Computed values

At the HSE06, with r2SCAN's spin-orbit correction level, ordered GeTe0.5Se0.5 (No. 160) (wavelength: 1280, thickness: 2500, diameter: 30, bias: 5, gap: HSE06, bands: semilocal) shows a theoretical band gap in the photodiode of 0.62 eV. At the HSE06, with r2SCAN's spin-orbit correction level, CdSiO3 (I41/a) (wavelength: 248, thickness: 2000, diameter: 80, bias: 5, gap: HSE06, bands: semilocal) shows a theoretical band gap in the photodiode of 4.28 eV. At the HSE06, with r2SCAN's spin-orbit correction level, ordered In0.5Ga0.5As0.25P0.75 (No. 5) (wavelength: 670, thickness: 2000, diameter: 20, bias: 3, gap: HSE06, bands: semilocal) shows a theoretical band gap in the photodiode of 1.60 eV. According to HSE06, with r2SCAN's spin-orbit correction, GaCdAsS (No. 160) (wavelength: 530, thickness: 600, diameter: 10, bias: 0.5, gap: HSE06, bands: semilocal, electron mobility: 1200, hole mobility: 31) (remark: with an input set by hand) has a theoretical band gap in the photodiode of 1.38 eV. According to HSE06, with r2SCAN's spin-orbit correction, K2Na2ScIn3O8 (R-3m) (wavelength: 248, thickness: 2000, diameter: 50, bias: 3, gap: HSE06, bands: semilocal) has a theoretical band gap in the photodiode of 3.99 eV. At the HSE06, with r2SCAN's spin-orbit correction level, HfGe2N4 (No. 166) (wavelength: 355, thickness: 2000, diameter: 50, bias: 3, gap: HSE06, bands: semilocal) shows a theoretical band gap in the photodiode of 2.62 eV. At the HSE06, with r2SCAN's spin-orbit correction level, the magnesium tin nitride MgSnN2 (No. 33) (wavelength: 470, thickness: 500, diameter: 20, bias: 1.2, gap: HSE06, bands: semilocal) shows a theoretical band gap in the photodiode of 2.32 eV. At the HSE06, with r2SCAN's spin-orbit correction level, spinel Al2CdO4 (No. 227) (wavelength: 213, thickness: 1000, diameter: 30, bias: 2, gap: HSE06, bands: semilocal) shows a theoretical band gap in the photodiode of 4.49 eV.